| compound | space group | theory | modulus of elasticity in shear [GPa] | Young's modulus E [GPa] | Poisson's ratio σ | crystal density [g/cm3] | bulk modulus (K) [GPa] | universal elastic anisotropy index |
|---|---|---|---|---|---|---|---|---|
| ordered In0.5Al0.5S | C2/m, No. 12 | r2SCAN+rVV10 | 15.6 | 38.7 | 0.24 | 3.53 | 20.8 | 1.9 |
| YMg3Al8 | P3m1, No. 156 | DFT-r2SCAN | 33.6 | 87.5 | 0.30 | 2.78 | 73.1 | 0.07 |
| K4W2OCl10 | I4/mmm, No. 139 | r2SCAN+U+rVV10 | 10.8 | 27.5 | 0.27 | 3.40 | 19.8 | 0.35 |
| Sc5NbZn4 | P4/mmm | DFT-r2SCAN | 49.5 | 125 | 0.26 | 5.09 | 86.9 | 1.3 |